DFT results

compound & symmetry & functional & absorption cross section per unit volume of a small sphere in water from 400 to 700 nm [μm²/μm³] & absorption cross section per unit volume of a small sphere in water from 700 to 1350 nm [μm²/μm³] \\
\hline
AlNScY2 & P4/mmm, No. 123 & r2SCAN & 15 & 2.8 \\
CoCuGaNi & F-43m, No. 216 & r2SCAN & 25 & 4.4 \\
HfSe6Ta2 & C2/m, No. 12 & r²SCAN+rVV10 & 21 & 6.0 \\
SrRh2Sb2 & I4/mmm & r2SCAN & 22 & 7.7 \\
Ag4IrY5 & P4/mmm, No. 123 & r2SCAN & 30 & 8.3 \\
NiBi & Cmcm & r2SCAN & 13 & 3.4 \\
AgPdSn2 & P-3m1, No. 164 & r2SCAN & 18 & 2.7 \\
SbSn2Ti6 & P-62m, No. 189 & r2SCAN & 17 & 4.8 \\
Bi2AuSe2 & P21/m & r²SCAN+rVV10 & 9.6 & 2.9 \\
Mg4YZn2 & Cmmm, No. 65 & r2SCAN & 11 & 4.0 \\
AsPd8Ti2 & Immm, No. 71 & r2SCAN & 10 & 3.2 \\
Heusler ScNi2Sn & Fm-3m & r2SCAN & 16 & 6.3 \\
As4HfLa3 & Cmmm, No. 65 & r²SCAN+rVV10 & 11 & 4.5 \\
Ag3BrCl3 & P21/m, No. 11 & r²SCAN+rVV10 & 4.7 & 28 \\
Mg2Ag2Al & C2/c & r2SCAN & 9.1 & 4.6 \\
Bi2SeSn & P21/m, No. 11 & r²SCAN+rVV10 & 16 & 3.8 \\